Computed values

r²SCAN+rVV10 gives the (0001) surface plane of rhombohedral Tm6WO12 in R-3 (remark: 4f levels left out) an EA (semi-local DFT) of 3.17 eV and an ionisation energy I at the semilocal level of 6.54 eV.
r²SCAN+rVV10 predicts that the (0001) surface plane of T2-MgAl2C2 has an EA (semi-local DFT) of 1.77 eV and an ionisation energy I at the semilocal level of 3.87 eV.
r²SCAN+rVV10 gives the (010) surface plane of monoclinic Li2SnSe3 in Cc (remark: a learned potential puts a cut that couldn't be used 0.06 J/m² lower) an EA (semi-local DFT) of 3.98 eV and an ionisation energy I at the semilocal level of 5.77 eV.
r²SCAN+rVV10 gives the (0001) surface plane of rhombohedral Dy6WO12 in R-3 (remark: 4f levels left out) an EA (semi-local DFT) of 3.01 eV and an ionisation energy I at the semilocal level of 6.36 eV.